PbCd2Te4 (space group I-42m) by r²SCAN+rVV10 -> net spin moment 0.0 μB/atom
Cu₄Te₂SCl (space group I4̄2m, No. 121), (112) facet, slab: large by r2SCAN meta-GGA -> adsorption energy E_ads of H at the r2SCAN level -0.56 eV, *OOH adsorption energy ΔE from r2SCAN 4.17 eV, ΔE(H*) − ΔE(OOH*) computed with r2SCAN -4.73 eV
Zr5Cd4PbB8 (space group R3m) by r2SCAN meta-GGA -> bulk modulus B0 121 GPa
ordered MgTe₀.₂₅Se₀.₇₅ (space group R3̄m, No. 166) by r2SCAN meta-GGA -> volume 22 A^3/atom
ZnNiP₂S₆ (space group P2/m, No. 10), (001) facet by r²SCAN+rVV10 -> surface energy σ 0.1 J/m²
GeAs (space group C2/m) by r²SCANh -> volume 25 A^3/atom
TmSb (space group Fm-3m) by r²SCAN+rVV10 (remark: 4f moments left out) -> net spin moment 0.0 μB/atom
TaS (space group P-6m2) by GGA-PBEsol -> shear modulus of elasticity 104 GPa, E 268 GPa
LaBiSe3 (space group P21/m), (113) surface by r²SCAN+D4 -> work function Φ 3.9 eV
Hg₂₆O₂₅(O₃) (space group C2, No. 5) by the study of doping limits (r²SCAN+rVV10, against HSE06's band edges) -> n-type doping limit (E_CBM − EF) 0.99 eV
GaBAs₂ (space group I4̄2d, No. 122) by G0W0 with spin-orbit coupling -> calculated band gap 1.6 eV
ordered Ta₀.₅Nb₂.₅O₁₂P₂F (space group P2₁/c, No. 14) by r²SCAN+rVV10 -> shear modulus of elasticity 58 GPa, E 136 GPa
Sr₇Pb₂Ta₂N₆ (space group C2, No. 5) by r²SCAN+rVV10 -> formation enthalpy -1.1 eV/atom
Cu4Be (space group C2/m), (001) surface, slab: large by BEEF-vdW, on RPBE's structures -> BEEF-vdW chlorine adsorption energy E_ads -1.28 eV, BEEF-vdW adsorption energy of OH -0.24 eV, BEEF-vdW adsorption energy of Cl relative to that of OH -1.05 eV
MnGa₃Nb₁₁WO₃₆ (space group P1, No. 1), (011̄) facet by r2SCAN meta-GGA -> surface energy σ 0.9 J/m²
Co₁₈Au₂₀Ge₃ (space group P3̄, No. 147) by r2SCAN meta-GGA -> formation enthalpy 0.1 eV/atom